First-principles data

Task: estimate the HSE06 result for a neutral phosphorus vacancy (VP) in monoclinic La6SiP2S3 (space group C2/m) (36-atom cell, from the pure elements) (remark: doubtful: it includes the strain energy of another functional's geometry).
Answer: E_form 4.16 eV

Q: What does LDA give for a neutral selenium-on-tantalum antisite (SeTa) (next to 6 Se) in trigonal WTaSe3Te (space group P3m1) (36-atom cell, from the pure elements) (remark: doubtful: it includes the strain energy of another functional's geometry)?
A: The E_form is 3.21 eV.

Q: What does rVV10 give for a neutral zinc vacancy (VZn) in monoclinic ZnSn2MgO4 (space group Pm) (32-atom cell, from the pure elements)?
A: The E_form is 2.36 eV.

Task: estimate the MACE-MPA-0 (machine-learned potential) result for neutral interstitial zirconium (Zr_i) in triclinic Pd4Zr2HfAs4 (space group P1) (33-atom cell, from the pure elements).
Answer: E_form -2.24 eV

Q: What does PET-OMat-S (machine-learned potential) give for a neutral cobalt vacancy (VCo) in monoclinic Ni5Pt5Co2 (space group C2/m) (36-atom cell, from the pure elements)?
A: The E_form is 1.41 eV.

Q: What does r2SCAN+rVV10 give for a neutral cesium vacancy (VCs) (next to 1 As) in rhombohedral Cs4AsI (space group R-3m) (24-atom cell, from the pure elements)?
A: The E_form is 1.19 eV.

Task: estimate the PBEsol result for a neutral Ti-on-Ta antisite in TiTaAlN (space group P-6m2) (32-atom cell, from the pure elements).
Answer: E_form -1.17 eV

Q: What does HSE06 give for neutral interstitial molybdenum (Mo_i) in trigonal MoAs (space group P3m1) (36-atom cell, As-rich) (remark: doubtful: it includes the strain energy of another functional's geometry)?
A: The E_form is 6.53 eV.